Calculated properties

Crystal; System; Method; Remark; C_Q(¹⁷O) [MHz]
amorphous InGaZnO4 of low density (4.75 g/cm³); O atom (bonded to 2 In and 1 Zn at 1.90 to 2.03 Å), defect-free, quenched sample 2; HSE06 on r2SCAN geometries; "such values missed their lab check; a learned potential made the glass"; 5.66